First-principles data

With DFT (r2SCAN), we obtain for interstitial oxygen at the asymmetric 35.4° Σ27 grain boundary (1 4̄ 1)/(1̄1 4̄ 5) in face-centred cubic iridium (MLFF-screened site, rank 112 out of 123 counting from the most stable, areal solute concentration 1.06 atoms/nm²) (remark: not checked against measurements) an impurity segregation energy from the most stable site in the iridium bulk (negative if the impurity is bound) of 0.27 eV.